crystal  symmetry  case  theory  remark  result
organosilicate glass (SiCOH) with two methyl groups to three Si (modelled as Si27C18O45H54)  -  one Ne atom, at one cell's bottleneck, centred 1.65 Å from the nearest atom of the undisturbed glass, closest contact Ne to H 2.28 Å  r2SCAN+rVV10  not checked against measurements; the glass is a bond-switching model; the top is approximate, as no saddle converged  barrier to permeation (highest point of the easiest path through the glass, relative to the free gas) 0.02 eV; barrier to diffusion (highest point of the easiest path through the glass, relative to the lowest site) 0.16 eV; zero-point correction to the barrier to permeation 0.01 eV
ReCl⁺ formation from gas-phase ReOCl (e⁻ + ReOCl → ReCl⁺ + O + 2e⁻)  -  -  B2GP-PLYP-D3(BJ)//ωB97X-D3(BJ)  not checked against measurements; includes a large, rough spin-orbit shift  thermochemical threshold energy at 0 K 14.79 eV
Σ29 (423)[11-2] symmetric tilt grain boundary in bcc Nb  -  -  PBEsol  the same calculation in r2SCAN missed its lab check  grain boundary energy 1.164 J/m²
amorphous SiO2 with a surface OH density of 4.1 nm⁻²  -  O atom (in C2H7OSi; bonded to H and Si; accepting an H bond from O) of the adsorbed product of the step O-SiMe2(NMe2)* + H2O → O-SiMe2(OH)* + HNMe2 (earlier: SiMe2(NMe2)2 binds at O-H and loses NMe2 as HNMe2), coverage 0.69 per nm²  r2SCAN ΔSCF on r2SCAN+rVV10 geometries  its lab check passed, but had no case like this; one small patch, and a learned potential made the glass; the surface is metastable, as it has a lower form; the product may have lower forms  core-level O 1s binding energy (from the vacuum level of the adsorbate-free surface, calibrated to one measured line) 538.62 eV; core-level O 1s binding-energy shift (relative to the substrate's own line) 0.42 eV; initial-state part of the O 1s shift (relative to the substrate's own line) 0.04 eV; final-state (screening) part of the O 1s shift (relative to the substrate's own line) 0.38 eV
gas-phase reaction Ru(chd)(CO)2 + C6H5OH → RuH(OC6H5)(chd)(CO)2  -  second reactant: a molecular model of a phenolic hydroxyl; surface modeled: an oxidised carbon mask, or a resist; chd: 1,3-cyclohexadiene  r2SCAN-D4//ωB97X-D3(BJ)  not checked against measurements  reaction enthalpy at 298 K -36.6 kJ/mol
an isolated pair of neutral K and Kr atoms  -  lowest electronic state found, classical scattering by the repulsive part of the potential, by centre-of-mass energy  scalar-relativistic MP2  not checked against measurements  momentum-transfer cross section (at 100 eV) 4.56 Å²; momentum-transfer cross section (at 300 eV) 2.54 Å²; momentum-transfer cross section (at 1000 eV) 1.20 Å²
the first intermediate in the aqueous cleavage of the Si-H bond of SiF3-H by HF  -  3 further explicit waters, etchant at 1 mol/L, associative path; at this point: adduct  ωB97M-V/SMD//B3LYP-D4  -  Si-H Wiberg bond order (bond to the leaving group) 0.83; intrinsic atomic orbital charge on the central Si 1.81 e; intrinsic atomic orbital charge on the leaving H -0.24 e
Ni5Al3  Cmmm, no. 65  off-center O_Al, the 4j Al site, with the a axis shorter than b  r2SCAN  -  relaxation volume (192-site supercell) 1.7 Å³; distance from the defect atom to the nearest Al atom 1.86 Å; displacement of the O defect atom from the center of its site 1.49 Å; Bader charge of the O defect atom -1.29 e
hydroxylated monoclinic HfO2(-111), with 2.3 terminal OH and 2.3 bridging OH per nm²  -  band of the rock of CH3 bonded to Si (the highest in wavenumber of 3 such; 3 modes per cell) at the reacting site after the step O-H* + SiMe3(NMe2) → O-SiMe3* + HNMe2, 1.3 nm² cell  PBEsol  such values missed their lab check in r2SCAN+rVV10; the product may have lower forms  harmonic wavenumber (intensity-weighted mean) 818 cm-1
one added water molecule (whole or as two hydroxyls) in amorphous In-Ga oxide (In:Ga = 1:1)  -  at a site beside a void where it rests at charge 0 as two hydroxyls, with O bonded to In at 2.13 Å, In at 2.21 Å, and O bonded to In at 2.13 Å, In at 2.14 Å, Fermi level at the conduction band minimum, against water vapour  HSE06 (relaxed in HSE06)  a learned potential made the glass; not checked against measurements, and a related check on crystals missed; without dispersion; one site in one model  formation energy (charge 0) -0.68 eV
Mo  Im-3m, no. 229  atomic hydrogen adsorbed on the (110) surface, unreconstructed, with the step along [1-11], on the vicinal (5 4 -1) surface with terraces 11.5 Å wide, one H per 8.1 Å of step, with H in the terrace's middle, bonded to 3 Mo of the terrace  PBEsol  converged only to about 0.04 eV  change in the work function from the clean surface's 0.00 eV
YSi  Cmcm, no. 63  random vacancies on the Y sublattice, 6.2 per 100 lattice sites, or 12% of the Y sites  r2SCAN on PBEsol geometries  -  density of states at the Fermi level 0.48 states/(eV atom)
gaseous SeOCl2⁺  -  doublet, cation of: dichlorooxoselenium  ωB97X-D3(BJ)  -  Hirshfeld charge on the Se atom 0.69 e; Hirshfeld charge on the O atom -0.01 e; Hirshfeld charge on each Cl atom 0.16 e; Hirshfeld spin population on the Se atom 0.09; Hirshfeld spin population on the O atom 0.79; Hirshfeld spin population on each Cl atom 0.06
4H-SiC  P63mc  Hg on Si's site, on the hexagonal site of Si, net spin 1 μB at charge -1 and 0 μB at charge -2  HISS + one-dimensional multiphonon theory with HSE06 coupling  from an extrapolated curve; other routes probably dominate; such values missed their lab check badly, and real capture can be far faster  direct multiphonon capture cross-section at 300 K (hole capture at charge -2) 4.8e-22 cm²
polar-oriented Al0.25Ga0.75N with Si3N4 overlayers  -  mean line of the regular Al atoms inside the Al0.25Ga0.75N in a stack  PBEsol ΔSCF on HSE06 geometries  one small model of the interface  core-level Al 2p binding energy (from the valence band maximum of Al0.25Ga0.75N, calibrated to one measured line) 72.27 eV
bare Rh(111)  -  Al atom (bonded to O and 2 C, and to 2 Rh of the surface) of intact adsorbed AlMe2(OiPr), coverage 1.01 per nm²  PBEsol ΔSCF on r2SCAN+rVV10 geometries  its lab check passed, but had no case like this; partly dissociated, with a bond stretched by over 18%; its calibration, in a metal, may not carry over; at best metastable, as a reacted form is lower  core-level Al 2p3/2 binding energy (from the Fermi level, calibrated to one measured line) 72.72 eV